Calculated properties

Formula, Space group, Case, Functional, Remark, Result
C2H5 on CH2CHCH2-precovered Rh(111) (3.0 CH2CHCH2/nm²), -, supercell area of 1.01 nm², rev-vdW-DF2, this method missed its lab check on clean surfaces, formation energy (against CH4(g) and H2(g)) 1.05 eV; change in adsorption energy from the clean surface (positive if weaker) 0.11 eV
quartz-type germanium dioxide, -, "Cr_i diffusion, path: the lowest for long-range travel along one line, charge +3", DFT-HSE06, a rival form or path lies close; the supercell may bias an open shell's anisotropy; not checked against measurements, slope of the migration barrier with tensile biaxial strain in the (001) plane -41 meV/%; slope of the migration barrier with tensile strain under uniaxial stress along [100] (minimum over orientations) -23 meV/%; slope of the migration barrier with tensile strain under uniaxial stress along [100] (maximum over orientations) -9 meV/%
ordered Hf0.5Zr0.5O2, "Pc, no. 7", "N on the O site, O site, CN = 2 Hf + 1 Zr, ⟨d⟩ = 2.11 Å, M = 1 μB (q = +2) and 0 μB (q = +1), metastable geometry for q = +2", DFT-HSE06, "such barriers missed their lab check, and real ones can be far lower", classical capture barrier from the configuration-coordinate curves (electron capture at charge +2) 1.55 eV; Marcus capture barrier (electron capture at charge +2) 1.25 eV
tetragonal (P42/nmc) HfO2 co-doped with 3.12 at.% Sr and 3.12 at.% Mo (cation basis), -, "fully relaxed Hf30SrMoO64 supercell, one special quasi-random structure", HSE06 on r²SCAN+rVV10 geometries, "not checked against measurements; the tetragonal cell is distorted, and is tetragonal only on average", calculated band gap (counting any defect levels) 3.63 eV
diamond cubic Si, Fd-3m, "interstitial Ca, charge 0, spin 1, about C3v symmetry, nucleus: Si with 4 Si at 2.34 to 2.49 Å and 1 Ca at 2.82 Å, 2.82 Å from the atom with the most spin, mean of 3 alike", DFT-HSE06, probably depends on the cell's size, net spin on the atom (in its Voronoi cell) 0.051 electrons; net p spin on the atom (in its PAW sphere) 0.007 electrons; net d spin on the atom (in its PAW sphere) 0.003 electrons
"hydroxylated bixbyite Y2O3(111), with 3.1 bridging OH per nm²", -, "reaction OH* + N2H4 → NHNH2* + H2O (surface group's replacement), 1.94 nm² cell", rev-vdW-DF2//r²SCAN+rVV10, not checked against measurements; a higher saddle may lie on the way; the saddle covers only part of the step; the saddle may be that of another motion, "activation barrier (from the adsorbed state) 0.87 eV; transition-state energy (relative to the separated reactants) -0.32 eV; reverse barrier (from an intermediate) 0.40 eV; overall barrier (largest rise from any state to a later one, desorption included) 1.53 eV"
"aqueous reaction Si(CH3)F2-OSiH3 + H2O (Si–O cleavage, low-k organosilicate cluster model)", -, "associative mechanism in pure water, 3 extra explicit H2O, alternative to the lowest-energy path found", r²SCAN-D4/SMD//B3LYP-D4, this method missed its lab check, Gibbs energy barrier at 25 °C (largest rise from the reactants or any minimum reached first) 62.8 kJ/mol
Ge4Se3S, P-1, "Pt on Ge's site, an ordered alloy, on the 2i site with 1 S + 2 Se neighbours at a mean 2.53 Å", DD-RSH-CAM, a charge may not be stable, highest stable charge 1 e
bare Mo(110), -, "Ge atom (bonded to 4 Mo of the surface) of reacted GeCl4 (split into Ge (on Mo) and 4 × Cl (on Mo)), coverage 0.89 per nm²", PBEsol ΔSCF on r²SCAN+rVV10 geometries, "its lab check passed, but had no case like this; a 3p hole stands in for the 3d one; other products may be lower", "core-level Ge 3d5/2 binding energy (from the Fermi level, calibrated to one measured line) 28.08 eV"
RhSi (rhodium silicide), "P213, no. 198", "B20 structure, uniaxial tension along [110]", DFT-r2SCAN, -, "transverse strain (along [001], at 1% tensile strain) -0.4 %; transverse strain (along [001], at 2.5% tensile strain) -0.9 %; transverse strain (along [001], at 5% tensile strain) -1.8 %; transverse strain (along [001], at 7.5% tensile strain) -2.6 %; transverse strain (along [001], at 10% tensile strain) -3.3 %; transverse strain (along [001], at 10.8% tensile strain) -3.5 %"
Ge dangling bond with three Ge back-bonds in the near-interface region of Ge(001) covered by SiO2, -, "1.1 Å into the Ge from interface 2, total charge 0, reaction: Ge-H → bare Ge + H in a nearby bond", RPBE + transition-state theory with a kT/h prefactor, one path at one site in one model; the products have a lower arrangement; not checked against measurements, log10 of the zero-point-corrected reverse rate per second (at 125 °C) 8.0; log10 of the zero-point-corrected reverse rate per second (at 400 °C) 10.3
layered hexagonal (held flat) GaN with P on 2.08% of the anion sites, -, "supercell of Ga48PN47, σ_ij = 0 for all components", r²SCAN+rVV10, -, mean Bader charge of Ga 1.69 e; mean Bader charge of N -1.70 e; mean Bader charge of P -1.15 e
pristine monoclinic ZrO2(001), -, "surface Zr atom (bonded to 4 O, and to O of the adsorbate; 0.8 Å below the adsorbate-free surface's top heavy atom) beside reacted EtOH (split into C2H5O (on Zr) and H (on O)), coverage = 0.93/nm2", PBEsol ΔSCF on r²SCAN+rVV10 geometries, "its lab check passed, but had no case like this; the surface is metastable, as it has a lower form; other products may be lower; less sure for a transition metal in a compound", core-level Zr 3d5/2 binding-energy shift (relative to the substrate's own line) -0.31 eV
protonolysis reaction TiCl2F2(g) + HF(g) → TiClF3(g) + HCl(g), -, -, ωB97M-V//ωB97X-D3(BJ), this method missed its lab check on transition metals' reaction enthalpies, reaction enthalpy at 298 K -30.7 kJ/mol; Gibbs energy of reaction at 100 °C and 1 bar -30.1 kJ/mol; Gibbs energy of reaction at 200 °C and 1 bar -30.0 kJ/mol; Gibbs energy of reaction at 300 °C and 1 bar -29.9 kJ/mol; Gibbs energy of reaction at 400 °C and 1 bar -29.8 kJ/mol
a-InGaZnO (In:Ga:Zn = 2:3:1), -, "O atom (bonded to 1 In and 2 Ga at 1.84 to 2.15 Å) (the lower in coupling of 2 such), melt-quench model no. 7, without defects", HSE06 on r²SCAN geometries, such values missed their lab check; a learned potential made the glass, quadrupole coupling C_Q of ¹⁷O 4.50 MHz
monoclinic hafnium oxide, "P21/c, no. 14", "Sn–N defect pair (Sn_Hf–N_i), minimum-energy configuration at every charge state", DFT-r2SCAN, not checked against measurements, relaxation volume (charge 0) 2.0 Å³
Sb2 cluster adsorbed on clean MgO(100), -, lowest-energy flat-lying configuration, r²SCAN+rVV10, the flat form isn't level, shortest Sb-Sb distance within the cluster 2.53 Å; shortest distance to a surface O atom 2.33 Å; net Bader charge on the cluster -0.15 e; net Hirshfeld spin moment on the cluster 0.0 μB; adhesion energy against the free cluster frozen in this shape (positive if bound) 0.75 eV
Al3Ru2, "I4/mmm, no. 139", "randomly placed Ru atoms on Al sites, defect concentration 5% on the Al sublattice, 3.0 per 100 sites overall, FM starting configuration, frozen lattice, orientationally averaged", LDA + Kubo-Greenwood on PBEsol geometries, "over 15% unsure, as the sampled cells differ; relaxed without spin", residual resistivity of one spin channel alone (spin parallel to the starting moments) 230 μΩ cm; residual resistivity of one spin channel alone (spin antiparallel to the starting moments) 230 μΩ cm
gaseous InH(OH2), -, name: aquahydridoindium, binary-encounter-Bethe (BEB) theory on Hartree-Fock orbitals with an ωB97M-V threshold, this method missed its lab check, peak total electron-impact ionization cross section 7.43 Å²
"near-interface O vacancy with added SH, for a-SiO2 on a-InGaZnO4", -, "d_int = 1.3 Å (in a-InGaZnO4, from interface #1)", DFT-HSE06, one site in one model; a lower structure may be missing; the passivant doesn't stay bonded at the defect; includes a wider rearrangement of the stack; an unsure charge correction; not checked against measurements, "passivation reaction energy (negative if exothermic) exchanging atoms with orthorhombic S8 and H2 molecules (Fermi level at mid-gap of amorphous InGaZnO4) -2.40 eV; passivation reaction energy (negative if exothermic) from H2S, releasing 1/2 H2 (Fermi level at mid-gap of amorphous InGaZnO4) -1.98 eV"
ordered AlSb0.75As0.25, "P-43m, no. 215", "I on the As site, ordered alloy, chemical potentials referenced to the elemental phases", DFT-HSE06, not checked against measurements, formation energy with Fermi level in mid gap 1.81 eV; most stable charge with Fermi level in mid gap 2 e; formation energy with Fermi level at valence band top (charge +2) 0.39 eV; formation energy with Fermi level at valence band top (charge +1) 1.55 eV; formation energy with Fermi level at valence band top (charge 0) 2.79 eV
"4H-SiC(000-1) with one H on each top C atom, after adsorbing 2.0 H per nm²", -, "removal of one surface atom as SiH(g), 0.98 nm² supercell", r²SCAN+rVV10, "not checked against measurements; a rebuilt layer, which a real surface needn't reach; an upper bound; on the hexagonally stacked one of this polytype's two terraces", "removal energy (at the easiest site found, with any ligands taken from the surface) 9.18 eV"
diamond-cubic Ge (Fd-3m) with 3.12% of its atoms replaced by V (1.4×10²¹ cm⁻³), -, "periodic neutral impurities, r2SCAN lattice of the undoped host, spin-orbit coupling neglected, conduction band minimum taken at the L point", DFT-r2SCAN, not checked against measurements, shift on doping of the lowest level into which the conduction band edge splits (majority spin) 0.076 eV; spectral weight of the lowest level into which the conduction band edge splits (majority spin) 63 %; shift on doping of the second-lowest level into which the conduction band edge splits (majority spin) 0.566 eV; spectral weight of the second-lowest level into which the conduction band edge splits (majority spin) 12 %
LaAlO3 (amorphous), -, "reaction La-O + H2 → La-H + H-O of one molecule with one La-O bond, one representative site: d(La–O) = 2.68 Å, attacked La neighbors 6 O, leaving O neighbors 1 Al + 3 La, ∠La–O–X = 92°, 100°, 141° from this bond", transition-state theory on r²SCAN+rVV10, not checked against measurements; a learned potential made the glass; other bonds change too; the attacked bond doesn't fully break; no tunnelling or back reaction, "log10 of the prefactor in s⁻¹ (including the zero-point term, 25 °C) 12.9; log10 of the prefactor in s⁻¹ (including the zero-point term, 400 °C) 12.8; log10 of the prefactor in s⁻¹ (including the zero-point term, 900 °C) 12.7"